Simulation summary

At the r²SCAN level, La4Ag2N [P21/m] shows a free-carrier plasma frequency of 2.05 eV, a r.m.s. Fermi speed of 2.60 ×10⁵ m/s, a ρ0λ product of 33.1 ×10⁻¹⁶ Ω m², a minimum plasma frequency of 1.35 eV, a maximum plasma energy ħω_p of 2.52 eV and a ρλ product along the best axis of 22.6 ×10⁻¹⁶ Ω m².
At the r2SCAN+rVV10 level, Ba3AuBi3 [Imm2] shows a free-carrier plasma frequency of 0.82 eV, a r.m.s. Fermi speed of 3.17 ×10⁵ m/s, a ρ0λ product of 278 ×10⁻¹⁶ Ω m², a minimum plasma frequency of 0.46 eV, a maximum plasma energy ħω_p of 1.10 eV and a ρλ product along the best axis of 163 ×10⁻¹⁶ Ω m².
At the r²SCAN level, ZrTiMo14 [Cmmm] shows a free-carrier plasma frequency of 6.07 eV, a r.m.s. Fermi speed of 6.84 ×10⁵ m/s, a ρ0λ product of 9.99 ×10⁻¹⁶ Ω m², a minimum plasma frequency of 5.68 eV, a maximum plasma energy ħω_p of 6.42 eV and a ρλ product along the best axis of 9.06 ×10⁻¹⁶ Ω m².
According to r²SCAN, NiSn [P63/mmc] has a free-carrier plasma frequency of 7.00 eV, a r.m.s. Fermi speed of 8.21 ×10⁵ m/s, a ρ0λ product of 8.66 ×10⁻¹⁶ Ω m², a minimum plasma frequency of 5.12 eV, a maximum plasma energy ħω_p of 7.77 eV and a ρλ product along the best axis of 7.08 ×10⁻¹⁶ Ω m².
At the r²SCAN level, Mg5Ag [P4/mmm] shows a free-carrier plasma frequency of 7.32 eV, a r.m.s. Fermi speed of 11.5 ×10⁵ m/s, a ρ0λ product of 11.0 ×10⁻¹⁶ Ω m², a minimum plasma frequency of 7.15 eV, a maximum plasma energy ħω_p of 7.66 eV and a ρλ product along the best axis of 10.8 ×10⁻¹⁶ Ω m².
At the r²SCAN level, MgNiIn [Fddd] shows a free-carrier plasma frequency of 4.08 eV, a r.m.s. Fermi speed of 6.84 ×10⁵ m/s, a ρ0λ product of 21.5 ×10⁻¹⁶ Ω m², a minimum plasma frequency of 3.15 eV, a maximum plasma energy ħω_p of 4.62 eV and a ρλ product along the best axis of 18.1 ×10⁻¹⁶ Ω m².
At the r²SCAN level, Y6In2Ga [P-62m] shows a free-carrier plasma frequency of 2.64 eV, a r.m.s. Fermi speed of 3.60 ×10⁵ m/s, a ρ0λ product of 27.7 ×10⁻¹⁶ Ω m², a minimum plasma frequency of 1.18 eV, a maximum plasma energy ħω_p of 4.26 eV and a ρλ product along the best axis of 11.0 ×10⁻¹⁶ Ω m².
At the r²SCAN level, Fe5Si3 [Pbam] shows a free-carrier plasma frequency of 1.87 eV, a r.m.s. Fermi speed of 1.67 ×10⁵ m/s, a ρ0λ product of 25.5 ×10⁻¹⁶ Ω m², a minimum plasma frequency of 1.47 eV, a maximum plasma energy ħω_p of 2.44 eV and a ρλ product along the best axis of 15.6 ×10⁻¹⁶ Ω m².
At the r²SCAN level, BaAu2Zn [R-3m] shows a free-carrier plasma frequency of 5.23 eV, a r.m.s. Fermi speed of 7.79 ×10⁵ m/s, a ρ0λ product of 15.5 ×10⁻¹⁶ Ω m², a minimum plasma frequency of 3.09 eV, a maximum plasma energy ħω_p of 6.02 eV and a ρλ product along the best axis of 12.4 ×10⁻¹⁶ Ω m².
According to r²SCAN, Y2Pt4AlSi3 [P-4m2] has a free-carrier plasma frequency of 4.75 eV, a r.m.s. Fermi speed of 5.58 ×10⁵ m/s, a ρ0λ product of 12.7 ×10⁻¹⁶ Ω m², a minimum plasma frequency of 3.46 eV, a maximum plasma energy ħω_p of 5.28 eV and a ρλ product along the best axis of 10.3 ×10⁻¹⁶ Ω m².
At the r²SCAN level, PtCuAl4 [P4/mmm] shows a free-carrier plasma frequency of 7.44 eV, a r.m.s. Fermi speed of 10.3 ×10⁵ m/s, a ρ0λ product of 9.49 ×10⁻¹⁶ Ω m², a minimum plasma frequency of 6.87 eV, a maximum plasma energy ħω_p of 7.71 eV and a ρλ product along the best axis of 8.76 ×10⁻¹⁶ Ω m².
At the r²SCAN level, La2Ni15Rh2 [R-3m] shows a free-carrier plasma frequency of 2.77 eV, a r.m.s. Fermi speed of 2.02 ×10⁵ m/s, a ρ0λ product of 16.5 ×10⁻¹⁶ Ω m², a minimum plasma frequency of 2.63 eV, a maximum plasma energy ħω_p of 3.03 eV and a ρλ product along the best axis of 14.0 ×10⁻¹⁶ Ω m².
At the r²SCAN level, Cu2PS4 [I-42m] shows a free-carrier plasma frequency of 1.98 eV, a r.m.s. Fermi speed of 2.06 ×10⁵ m/s, a ρ0λ product of 28.2 ×10⁻¹⁶ Ω m², a minimum plasma frequency of 1.72 eV, a maximum plasma energy ħω_p of 2.09 eV and a ρλ product along the best axis of 25.8 ×10⁻¹⁶ Ω m².
According to r²SCAN, Ti2NbPt [Ama2] has a free-carrier plasma frequency of 2.98 eV, a r.m.s. Fermi speed of 3.07 ×10⁵ m/s, a ρ0λ product of 18.2 ×10⁻¹⁶ Ω m², a minimum plasma frequency of 2.86 eV, a maximum plasma energy ħω_p of 3.20 eV and a ρλ product along the best axis of 17.3 ×10⁻¹⁶ Ω m².
According to r²SCAN, YIr2Ga3 [Cmcm] has a free-carrier plasma frequency of 4.47 eV, a r.m.s. Fermi speed of 6.35 ×10⁵ m/s, a ρ0λ product of 16.4 ×10⁻¹⁶ Ω m², a minimum plasma frequency of 3.97 eV, a maximum plasma energy ħω_p of 5.28 eV and a ρλ product along the best axis of 12.6 ×10⁻¹⁶ Ω m².
At the r²SCAN level, La3Ga3Ge [Imm2] shows a free-carrier plasma frequency of 2.60 eV, a r.m.s. Fermi speed of 3.34 ×10⁵ m/s, a ρ0λ product of 26.0 ×10⁻¹⁶ Ω m², a minimum plasma frequency of 1.74 eV, a maximum plasma energy ħω_p of 3.52 eV and a ρλ product along the best axis of 14.2 ×10⁻¹⁶ Ω m².
According to r²SCAN, La2MnAl3 [P63/mmc] has a free-carrier plasma frequency of 2.11 eV, a r.m.s. Fermi speed of 2.87 ×10⁵ m/s, a ρ0λ product of 34.0 ×10⁻¹⁶ Ω m², a minimum plasma frequency of 2.01 eV, a maximum plasma energy ħω_p of 2.28 eV and a ρλ product along the best axis of 29.7 ×10⁻¹⁶ Ω m².
According to r²SCAN, LiRh2Zn3 [Cmmm] has a free-carrier plasma frequency of 4.78 eV, a r.m.s. Fermi speed of 6.85 ×10⁵ m/s, a ρ0λ product of 15.6 ×10⁻¹⁶ Ω m², a minimum plasma frequency of 4.38 eV, a maximum plasma energy ħω_p of 5.43 eV and a ρλ product along the best axis of 13.2 ×10⁻¹⁶ Ω m².
According to r²SCAN, Re2Co21B6 [Fm-3m] has a free-carrier plasma frequency of 2.03 eV, a r.m.s. Fermi speed of 1.17 ×10⁵ m/s, a ρ0λ product of 19.0 ×10⁻¹⁶ Ω m² and a charge-current spin polarization Pj of 49 %.
According to r²SCAN, MgHf2MnIr2Al2 [P-4m2] has a free-carrier plasma frequency of 1.18 eV, a r.m.s. Fermi speed of 2.19 ×10⁵ m/s, a ρ0λ product of 84.8 ×10⁻¹⁶ Ω m², a minimum plasma frequency of 0.90 eV, a maximum plasma energy ħω_p of 1.30 eV and a ρλ product along the best axis of 73.0 ×10⁻¹⁶ Ω m².
According to r²SCAN, MnPd3Ag [P21/m] has a free-carrier plasma frequency of 3.93 eV, a r.m.s. Fermi speed of 5.09 ×10⁵ m/s, a ρ0λ product of 17.9 ×10⁻¹⁶ Ω m², a minimum plasma frequency of 3.48 eV, a maximum plasma energy ħω_p of 4.38 eV and a ρλ product along the best axis of 16.1 ×10⁻¹⁶ Ω m².
According to r²SCAN, SmMgPd [P-62m] has a free-carrier plasma frequency of 3.23 eV, a r.m.s. Fermi speed of 3.38 ×10⁵ m/s, a ρ0λ product of 17.6 ×10⁻¹⁶ Ω m², a minimum plasma frequency of 2.87 eV, a maximum plasma energy ħω_p of 3.84 eV and a ρλ product along the best axis of 12.6 ×10⁻¹⁶ Ω m².
According to r²SCAN, CaMg7Cu5 [Imm2] has a free-carrier plasma frequency of 5.08 eV, a r.m.s. Fermi speed of 6.51 ×10⁵ m/s, a ρ0λ product of 13.6 ×10⁻¹⁶ Ω m², a minimum plasma frequency of 4.95 eV, a maximum plasma energy ħω_p of 5.15 eV and a ρλ product along the best axis of 13.4 ×10⁻¹⁶ Ω m².
According to r²SCAN, Ga5Al [Cmmm] has a free-carrier plasma frequency of 11.43 eV, a r.m.s. Fermi speed of 15.8 ×10⁵ m/s, a ρ0λ product of 6.20 ×10⁻¹⁶ Ω m², a minimum plasma frequency of 10.91 eV, a maximum plasma energy ħω_p of 11.96 eV and a ρλ product along the best axis of 5.66 ×10⁻¹⁶ Ω m².